Calculated properties

compound  symmetry  theory  remark  magnetization M [μB/atom]
SrMgGe  Pnma  r2SCAN  -  0.0
Y3Ni6N  Cm  r2SCAN  the magnetic order is undecided  0.2